[DFT-HSE06] PbCdSn₂TeSe₃ [Pmm2] (remark: doubtful): density of states within about 0.4 eV of the Fermi level = 0.043 states/eV per atom
[DFT-HSE06] Ti₂TaNbNi₂Ga₁₀ [I4/mmm]: density of states within about 0.4 eV of the Fermi level = 0.510 states/eV per atom